Computed values

When an O atom (bonded to 1 In and 2 Ga; 3.72 Å from the defect) at an O vacancy (charge +2; the missing O was bonded to 1 In, 1 Ga and 1 Zn; nearest metals Zn at 2.3 Å, In at 3.3 Å, Ga at 3.3 Å and In at 3.6 Å) in InGaZnO4 in a low-density amorphous state at 4.75 g/cm³ is calculated with HSE06 on r2SCAN geometries (remark: such values missed their lab check; a learned potential made the glass), the quadrupole coupling C_Q of ¹⁷O is 5.64 MHz.